First-principles data

compound, symmetry, case, functional, remark, result, experiment
Ga7Al3, P-1, -, LDA, -, density of states within about 0.4 eV of the Fermi level 0.395 states/eV per atom, -
La2Pt3HfGe4, P-4m2, "aluminum at the platinum position (4-fold site), dopant: Al, 16.7%", r²SCAN, -, density of states within about 0.4 eV of the Fermi level 0.412 states/eV per atom, -
BaAu4Bi, F-43m, "platinum at the gold position, 1 in every 16 substituted", PBEsol, -, substitution energy 0.23 eV, -
LaAuZn2In(100) surface, I-4m2, 6.5 Å thin film, AM05, doubtful: it includes the strain energy of another functional's geometry, surface energy 1.20 J/m2, -
K2TlFeO4, I-4, "titanium at the iron position, 1 in every 4 substituted", BLYP, not the ground state, net spin moment of the cell 14.07 μB; largest spin moment on one atom 3.750 μB, -
TaWMo2, -, "(010) film, roughly 9 angstroms thick, using the ordered phase's crystallographic axes, outermost molybdenum atoms replaced by titanium", HISS+SOC, -, density of states within about 0.2 eV of the Fermi level 0.764 states/eV per atom, -
SrMgGe, Pnma, "(001) surface, 8.5 Å film", PET-MAD-S 1.6 (machine-learned potential), -, surface energy 0.77 J/m2, -
PdW15, Cmmm, middle dopant pair, r²SCAN, -, density of states within about 0.4 eV of the Fermi level 0.528 states/eV per atom, -
Nb2O5, C2/m, -, DD-RSH-CAM, doubtful: a label or description may not fit the structure that was computed, calculated widest gap near the Fermi level 5.695 eV; calculated gap between filled and empty levels 5.695 eV, Nb2O5 (phase not stated): band gap = 3.4 eV (approximate)
HfPt3Se5Te3, P3m1, "neutral missing tellurium atom (site 2 of 3), cell size N_atoms = 36", r²SCAN, -, density of states within about 0.4 eV of the Fermi level 0.361 states/eV per atom, -
Ti5N, C2/c, -, HSE12, -, density of states within about 0.4 eV of the Fermi level 0.372 states/eV per atom, -
Ba2NiB2O6(010) surface, C2/m, 7.9 Å thin film, AM05, doubtful: it includes the strain energy of another functional's geometry, surface energy 0.86 J/m2, -